Formula & Theory & Remark & Result \\
\hline
splitting of chemisorbed RuCl₂(CO)₃ into adsorbed RuCl(CO)₃ and a chlorine adatom on Al-terminated RuAl(100) & optB88-vdW//rev-vdW-DF2 & the same calculation in rev-vdW-DF2 missed its lab check; it probably has a faster way to split; no saddle, as the path falls straight to the products & activation energy along the proposed path, from the adsorbed reactant 0.19 eV; maximum energy along the proposed reaction path, relative to the gas-phase reactant -4.43 eV \\
the reaction Mo(CH3NCH2)(N(CH3)2)3* → Mo(N(CH3)2)3* + CH3NCH2* on Si-terminated hexagonal MoSi2(10-11) & optB88-vdW//rev-vdW-DF2 & the same calculation in rev-vdW-DF2 missed its lab check; no saddle, as the path falls straight to the products & activation energy along the proposed path, from the adsorbed reactant 0.06 eV \\